Calculated properties

At the rev-vdW-DF2 on r2SCAN+rVV10 geometries level, one O₂ molecule on free-standing graphene with an O_4V_2 defect (a divacancy whose 4 rim atoms are O) (remark: r2SCAN+rVV10 missed its lab check on the few such cases measured; may not be converged; one such state, which may not be the lowest) shows an E(chemisorbed) − E(free gas) of 0.20 eV. At the RPBE//rev-vdW-DF2 level, *CO₂ → *CO + *O on the Al/Ru-terminated RuAl(110) facet (remark: not checked against measurements) shows an energy of reaction with all species adsorbed separately of -1.61 eV. According to DFT-PBEsol, a random distribution of Sn on the Ru sublattice of Ru (P6₃/mmc) (12.0 per 100 lattice sites) has a DOS at E_F of 0.87 states/(eV atom). According to r2SCAN+rVV10, the band of the O-C stretch of CH3 bonded to O (mixed with the C-C stretch of CH2 bonded to C and Si; 3 modes per cell) at the reacting site after the step Si-H* + Si(nPr)(OMe)3 → Si-Si(nPr)(OMe)2* + MeOH on H–Si(100)(2×1) with one Si–H bond per dimer atom (1.2 nm² cell) (remark: not checked against measurements; the product may have lower forms) has an infrared band strength per cell for out-of-plane polarisation of 43 km/mol. At the hybrid DFT (HSE06) level, a germanium substitutional on silicon complexed with hydrogen in an interstitial position (Ge(Si)–Hᵢ) in beta-Si₃N₄ (net spin 1 μB at charge -2 and 0 μB at charge -3, in a metastable form at charge -2) (remark: it has rearranged away from the named sites; one charge is never the lowest (negative U); the pair isn't bound at some charges; such barriers missed their lab check, and real ones can be far lower) shows a classical barrier to electron trapping by the defect in charge state -2, from configuration-coordinate curves of 0.02 eV, a Marcus activation energy for electron capture by the defect in charge state -2 of 0.01 eV and an activation barrier for capture of a hole at charge -3, Marcus model of 1.59 eV. According to r2SCAN+rVV10, Ti(OMe)4 adsorbed on bare monoclinic HfO2(-111) (coverage 0.76 per nm², intact) has a shortest bond from adsorbate O to surface Hf of 2.15 angstrom, a shortest bond from adsorbate Ti to surface O of 1.91 angstrom, a largest-magnitude change in Ti-O bond length on adsorption (signed) of 0.286 angstrom and a largest-magnitude change in C-O bond length on adsorption (signed) of 0.024 angstrom. At the PBEsol on r2SCAN+rVV10 geometries level, an unsupported (1̄11) nanosheet comprising 6 cationic layers of m-ZrO₂ (P21/c) (bare, doped with 1 Hf for Zr per 44 Å² cell, dopants in the outermost cation layer) (remark: the same calculation in r2SCAN+rVV10 missed its lab check) shows a segregation energy from the film's middle (negative if favorable) of 0.060 eV per Hf. According to transition-state theory on RPBE//r2SCAN+rVV10, the reaction O-InMe(dmp)* + NH3 → O-In(NH2)(dmp)* + CH4 (co-reactant's ligand exchange; following O-H* + InMe2(dmp) → O-InMe(dmp)* + CH4; the grafted In is bonded to one O of the surface; dmp = 3-dimethylaminopropyl) on α-cristobalite SiO₂(101) with a single-silanol density of 4.9 nm⁻² (1.63 nm² cell) (remark: r2SCAN+rVV10 missed its lab check on barriers; a higher saddle may lie on the way) has a common logarithm of the reaction rate in s⁻¹ per open site under 1 Torr of reactant gas at 100 °C of -11.2, a common logarithm of the reaction rate in s⁻¹ per open site under 1 Torr of reactant gas at 200 °C of -8.5, a common logarithm of the reaction rate in s⁻¹ per open site under 1 Torr of reactant gas at 300 °C of -6.6, a common logarithm of the reaction rate in s⁻¹ per open site under 1 Torr of reactant gas at 400 °C of -5.3, a log10 of the first-order rate constant in s⁻¹ for barrier crossing from the adsorbed state at 100 °C of -4.2 and a log10 of the first-order rate constant in s⁻¹ for barrier crossing from the adsorbed state at 200 °C of -0.8.